{"formula": "Pb2Sn2Se2STe", "sg": "Cm", "case": "ε_biax = +1% in the (001) plane", "xc": "PET-OMat-S (machine-learned potential)", "atomic volume [Å^3/atom]": 29.8}